Computed values

gaseous AlMe(vinyl), name: methyl(vinyl)aluminium
functional: G0W0@ωB97X-D3(BJ)//ωB97X-D3(BJ)
remark: not checked against measurements
ionization energy of occupied level 1, counted from the highest, degenerate levels grouped: 7.4 eV
ionization energy of occupied level 2, counted from the highest, degenerate levels grouped: 10.1 eV
ionization energy of occupied level 3, counted from the highest, degenerate levels grouped: 10.4 eV
ionization energy of occupied level 4, counted from the highest, degenerate levels grouped: 12.2 eV
ionization energy of occupied level 5, counted from the highest, degenerate levels grouped: 12.7 eV
ionization energy of occupied level 6, counted from the highest, degenerate levels grouped: 13.9 eV

gaseous TiO, name: titanium monoxide
functional: G0W0@ωB97X-D3(BJ)//ωB97X-D3(BJ)
remark: not checked against measurements
ionization energy of occupied level 1, counted from the highest, degenerate levels grouped: 7.0 eV
ionization energy of occupied level 2, counted from the highest, degenerate levels grouped: 8.3 eV
ionization energy of occupied level 3, counted from the highest, degenerate levels grouped: 11.5 eV
ionization energy of occupied level 4, counted from the highest, degenerate levels grouped: 11.5 eV
ionization energy of occupied level 5, counted from the highest, degenerate levels grouped: 26.1 eV
ionization energy of occupied level 6, counted from the highest, degenerate levels grouped: 26.6 eV

gaseous GaH3(OMe2), name: (dimethyl ether)trihydridogallium
functional: G0W0@ωB97X-D3(BJ)//ωB97X-D3(BJ)
ionization energy of occupied level 1, counted from the highest, degenerate levels grouped: 10.3 eV

gaseous TaCl4(OH), name: tetrachloro(hydroxo)tantalum
functional: G0W0@ωB97X-D3(BJ)//ωB97X-D3(BJ)
remark: not checked against measurements
ionization energy of occupied level 1, counted from the highest, degenerate levels grouped: 11.4 eV
ionization energy of occupied level 2, counted from the highest, degenerate levels grouped: 11.8 eV
ionization energy of occupied level 3, counted from the highest, degenerate levels grouped: 12.1 eV
ionization energy of occupied level 4, counted from the highest, degenerate levels grouped: 12.5 eV
ionization energy of occupied level 5, counted from the highest, degenerate levels grouped: 13.1 eV
ionization energy of occupied level 6, counted from the highest, degenerate levels grouped: 13.3 eV

gaseous TaMe2, name: dimethyltantalum
functional: G0W0@ωB97X-D3(BJ)//ωB97X-D3(BJ)
remark: not checked against measurements
ionization energy of occupied level 1, counted from the highest, degenerate levels grouped: 6.5 eV
ionization energy of occupied level 2, counted from the highest, degenerate levels grouped: 6.9 eV
ionization energy of occupied level 3, counted from the highest, degenerate levels grouped: 7.1 eV
ionization energy of occupied level 4, counted from the highest, degenerate levels grouped: 9.9 eV
ionization energy of occupied level 5, counted from the highest, degenerate levels grouped: 10.9 eV
ionization energy of occupied level 6, counted from the highest, degenerate levels grouped: 14.1 eV

gaseous AlCl2(NMe3), name: dichloro(trimethylamine)aluminium
functional: G0W0@ωB97X-D3(BJ)//ωB97X-D3(BJ)
remark: not checked against measurements
ionization energy of occupied level 1, counted from the highest, degenerate levels grouped: 7.3 eV
ionization energy of occupied level 2, counted from the highest, degenerate levels grouped: 10.9 eV
ionization energy of occupied level 3, counted from the highest, degenerate levels grouped: 11.1 eV
ionization energy of occupied level 4, counted from the highest, degenerate levels grouped: 11.2 eV
ionization energy of occupied level 5, counted from the highest, degenerate levels grouped: 11.5 eV
ionization energy of occupied level 6, counted from the highest, degenerate levels grouped: 12.1 eV

gaseous Ga(OH)2, name: dihydroxogallium
functional: G0W0@ωB97X-D3(BJ)//ωB97X-D3(BJ)
remark: not checked against measurements
ionization energy of occupied level 1, counted from the highest, degenerate levels grouped: 8.8 eV
ionization energy of occupied level 2, counted from the highest, degenerate levels grouped: 11.5 eV
ionization energy of occupied level 3, counted from the highest, degenerate levels grouped: 12.1 eV
ionization energy of occupied level 4, counted from the highest, degenerate levels grouped: 12.9 eV
ionization energy of occupied level 5, counted from the highest, degenerate levels grouped: 13.0 eV
ionization energy of occupied level 6, counted from the highest, degenerate levels grouped: 13.8 eV

gaseous FeO2, name: iron dioxide
functional: G0W0@ωB97X-D3(BJ)//ωB97X-D3(BJ)
remark: not checked against measurements; a ground state's spin is unsure
ionization energy of occupied level 1, counted from the highest, degenerate levels grouped: 10.6 eV
ionization energy of occupied level 2, counted from the highest, degenerate levels grouped: 10.8 eV
ionization energy of occupied level 3, counted from the highest, degenerate levels grouped: 11.1 eV
ionization energy of occupied level 4, counted from the highest, degenerate levels grouped: 11.8 eV
ionization energy of occupied level 5, counted from the highest, degenerate levels grouped: 11.9 eV
ionization energy of occupied level 6, counted from the highest, degenerate levels grouped: 12.2 eV

gaseous CF3OCH3, name: methyl trifluoromethyl ether
functional: G0W0@ωB97X-D3(BJ)//ωB97X-D3(BJ)
ionization energy of occupied level 1, counted from the highest, degenerate levels grouped: 12.5 eV
ionization energy of occupied level 2, counted from the highest, degenerate levels grouped: 13.9 eV
ionization energy of occupied level 3, counted from the highest, degenerate levels grouped: 15.4 eV
ionization energy of occupied level 4, counted from the highest, degenerate levels grouped: 15.7 eV
ionization energy of occupied level 5, counted from the highest, degenerate levels grouped: 16.5 eV
ionization energy of occupied level 6, counted from the highest, degenerate levels grouped: 16.7 eV

gaseous ZrF4(NMe3), name: tetrafluoro(trimethylamine)zirconium
functional: G0W0@ωB97X-D3(BJ)//ωB97X-D3(BJ)
remark: not checked against measurements
ionization energy of occupied level 1, counted from the highest, degenerate levels grouped: 11.1 eV
ionization energy of occupied level 2, counted from the highest, degenerate levels grouped: 13.8 eV
ionization energy of occupied level 3, counted from the highest, degenerate levels grouped: 14.0 eV
ionization energy of occupied level 4, counted from the highest, degenerate levels grouped: 14.1 eV
ionization energy of occupied level 5, counted from the highest, degenerate levels grouped: 14.3 eV
ionization energy of occupied level 6, counted from the highest, degenerate levels grouped: 14.6 eV

gaseous GeHMe, name: hydrido(methyl)germanium
functional: G0W0@ωB97X-D3(BJ)//ωB97X-D3(BJ)
ionization energy of occupied level 1, counted from the highest, degenerate levels grouped: 8.8 eV
ionization energy of occupied level 2, counted from the highest, degenerate levels grouped: 11.0 eV
ionization energy of occupied level 3, counted from the highest, degenerate levels grouped: 14.3 eV
ionization energy of occupied level 4, counted from the highest, degenerate levels grouped: 16.5 eV

gaseous SBr, name: sulfur monobromide
functional: G0W0@ωB97X-D3(BJ)//ωB97X-D3(BJ)
remark: not checked against measurements
ionization energy of occupied level 1, counted from the highest, degenerate levels grouped: 9.4 eV
ionization energy of occupied level 2, counted from the highest, degenerate levels grouped: 9.8 eV
ionization energy of occupied level 3, counted from the highest, degenerate levels grouped: 10.5 eV
ionization energy of occupied level 4, counted from the highest, degenerate levels grouped: 12.1 eV
ionization energy of occupied level 5, counted from the highest, degenerate levels grouped: 12.7 eV
ionization energy of occupied level 6, counted from the highest, degenerate levels grouped: 13.4 eV

gaseous ReMe3, name: trimethylrhenium
functional: G0W0@ωB97X-D3(BJ)//ωB97X-D3(BJ)
remark: not checked against measurements
ionization energy of occupied level 1, counted from the highest, degenerate levels grouped: 6.2 eV
ionization energy of occupied level 2, counted from the highest, degenerate levels grouped: 7.1 eV
ionization energy of occupied level 3, counted from the highest, degenerate levels grouped: 7.8 eV
ionization energy of occupied level 4, counted from the highest, degenerate levels grouped: 10.5 eV
ionization energy of occupied level 5, counted from the highest, degenerate levels grouped: 10.7 eV
ionization energy of occupied level 6, counted from the highest, degenerate levels grouped: 10.9 eV

gaseous CrO2Cl(NH2), name: amidochlorodioxochromium
functional: G0W0@ωB97X-D3(BJ)//ωB97X-D3(BJ)
remark: not checked against measurements
ionization energy of occupied level 1, counted from the highest, degenerate levels grouped: 10.9 eV
ionization energy of occupied level 2, counted from the highest, degenerate levels grouped: 11.4 eV
ionization energy of occupied level 3, counted from the highest, degenerate levels grouped: 12.2 eV
ionization energy of occupied level 4, counted from the highest, degenerate levels grouped: 12.2 eV
ionization energy of occupied level 5, counted from the highest, degenerate levels grouped: 13.0 eV
ionization energy of occupied level 6, counted from the highest, degenerate levels grouped: 13.7 eV

gaseous Pt(CO)2(NCMe), name: (acetonitrile)dicarbonylplatinum
functional: G0W0@ωB97X-D3(BJ)//ωB97X-D3(BJ)
remark: not checked against measurements
ionization energy of occupied level 1, counted from the highest, degenerate levels grouped: 8.8 eV
ionization energy of occupied level 2, counted from the highest, degenerate levels grouped: 9.5 eV
ionization energy of occupied level 3, counted from the highest, degenerate levels grouped: 9.9 eV
ionization energy of occupied level 4, counted from the highest, degenerate levels grouped: 10.4 eV
ionization energy of occupied level 5, counted from the highest, degenerate levels grouped: 12.7 eV
ionization energy of occupied level 6, counted from the highest, degenerate levels grouped: 12.9 eV

gaseous IrCp(CO)(PMe3), name: carbonyl(cyclopentadienyl)(trimethylphosphine)iridium
functional: G0W0@ωB97X-D3(BJ)//ωB97X-D3(BJ)
remark: not checked against measurements
ionization energy of occupied level 1, counted from the highest, degenerate levels grouped: 6.5 eV
ionization energy of occupied level 2, counted from the highest, degenerate levels grouped: 7.3 eV
ionization energy of occupied level 3, counted from the highest, degenerate levels grouped: 8.1 eV
ionization energy of occupied level 4, counted from the highest, degenerate levels grouped: 8.8 eV
ionization energy of occupied level 5, counted from the highest, degenerate levels grouped: 9.2 eV
ionization energy of occupied level 6, counted from the highest, degenerate levels grouped: 10.0 eV

gaseous SO2(OH), name: hydroxodioxosulfur
functional: G0W0@ωB97X-D3(BJ)//ωB97X-D3(BJ)
remark: not checked against measurements
ionization energy of occupied level 1, counted from the highest, degenerate levels grouped: 11.0 eV
ionization energy of occupied level 2, counted from the highest, degenerate levels grouped: 12.9 eV
ionization energy of occupied level 3, counted from the highest, degenerate levels grouped: 13.8 eV
ionization energy of occupied level 4, counted from the highest, degenerate levels grouped: 14.1 eV
ionization energy of occupied level 5, counted from the highest, degenerate levels grouped: 14.7 eV
ionization energy of occupied level 6, counted from the highest, degenerate levels grouped: 16.0 eV

gaseous ZrMe(OMe), name: methoxo(methyl)zirconium
functional: G0W0@ωB97X-D3(BJ)//ωB97X-D3(BJ)
remark: not checked against measurements; a ground state's spin is unsure
ionization energy of occupied level 1, counted from the highest, degenerate levels grouped: 6.3 eV
ionization energy of occupied level 2, counted from the highest, degenerate levels grouped: 6.4 eV
ionization energy of occupied level 3, counted from the highest, degenerate levels grouped: 9.2 eV
ionization energy of occupied level 4, counted from the highest, degenerate levels grouped: 10.9 eV
ionization energy of occupied level 5, counted from the highest, degenerate levels grouped: 13.3 eV
ionization energy of occupied level 6, counted from the highest, degenerate levels grouped: 15.3 eV

gaseous InBr3(NCMe), name: (acetonitrile)tribromoindium
functional: G0W0@ωB97X-D3(BJ)//ωB97X-D3(BJ)
ionization energy of occupied level 1, counted from the highest, degenerate levels grouped: 10.1 eV

gaseous BMe2(CH2Ph), name: (benzyl)dimethylborane
functional: G0W0@ωB97X-D3(BJ)//ωB97X-D3(BJ)
ionization energy of occupied level 1, counted from the highest, degenerate levels grouped: 8.6 eV
ionization energy of occupied level 2, counted from the highest, degenerate levels grouped: 9.1 eV
ionization energy of occupied level 3, counted from the highest, degenerate levels grouped: 11.1 eV
ionization energy of occupied level 4, counted from the highest, degenerate levels grouped: 11.9 eV
ionization energy of occupied level 5, counted from the highest, degenerate levels grouped: 12.2 eV
ionization energy of occupied level 6, counted from the highest, degenerate levels grouped: 12.5 eV

gaseous SiF2(NEt2), name: (diethylamido)difluorosilicon
functional: G0W0@ωB97X-D3(BJ)//ωB97X-D3(BJ)
remark: not checked against measurements
ionization energy of occupied level 1, counted from the highest, degenerate levels grouped: 8.4 eV
ionization energy of occupied level 2, counted from the highest, degenerate levels grouped: 9.3 eV
ionization energy of occupied level 3, counted from the highest, degenerate levels grouped: 10.1 eV
ionization energy of occupied level 4, counted from the highest, degenerate levels grouped: 12.5 eV
ionization energy of occupied level 5, counted from the highest, degenerate levels grouped: 12.8 eV
ionization energy of occupied level 6, counted from the highest, degenerate levels grouped: 13.4 eV

gaseous FeF2(CO), name: carbonyldifluoroiron
functional: G0W0@ωB97X-D3(BJ)//ωB97X-D3(BJ)
remark: not checked against measurements
ionization energy of occupied level 1, counted from the highest, degenerate levels grouped: 9.7 eV
ionization energy of occupied level 2, counted from the highest, degenerate levels grouped: 11.2 eV
ionization energy of occupied level 3, counted from the highest, degenerate levels grouped: 12.1 eV
ionization energy of occupied level 4, counted from the highest, degenerate levels grouped: 12.6 eV
ionization energy of occupied level 5, counted from the highest, degenerate levels grouped: 13.3 eV
ionization energy of occupied level 6, counted from the highest, degenerate levels grouped: 13.4 eV

gaseous B(SiCl3)Cl2, name: dichloro(trichlorosilyl)borane
functional: G0W0@ωB97X-D3(BJ)//ωB97X-D3(BJ)
ionization energy of occupied level 1, counted from the highest, degenerate levels grouped: 11.0 eV
ionization energy of occupied level 2, counted from the highest, degenerate levels grouped: 12.0 eV
ionization energy of occupied level 3, counted from the highest, degenerate levels grouped: 12.5 eV
ionization energy of occupied level 4, counted from the highest, degenerate levels grouped: 13.0 eV
ionization energy of occupied level 5, counted from the highest, degenerate levels grouped: 13.9 eV
ionization energy of occupied level 6, counted from the highest, degenerate levels grouped: 14.8 eV

gaseous BiF5, name: bismuth pentafluoride
functional: G0W0@ωB97X-D3(BJ)//ωB97X-D3(BJ)
ionization energy of occupied level 1, counted from the highest, degenerate levels grouped: 15.5 eV